Calculated properties

formula & space group & case & method & result \\
\hline
CdHgMn2S4 & P3m1 & on the lattice of CdHgZn2S4 & GGA-PBEsol & average nearest-neighbor distance 2.400 Å; mean Mn-site bond distance (CN = 4) 2.375 Å \\
α-tungsten trioxide & P4/nmm & [001], [110] shear strain component = +1.5% & GGA-PBE & average nearest-neighbor distance 1.841 Å; first-shell W bond distance (max.) 1.914 Å \\